ZnSr2O2Br2 (space group C2/m), -1% (100) biaxial strain / PBEsol (remark: without LO-TO splitting) / highest zone-center phonon: 684 cm⁻¹
CuSr (space group R-3m) / r²SCAN (remark: without LO-TO splitting) / highest zone-center phonon: 174 cm⁻¹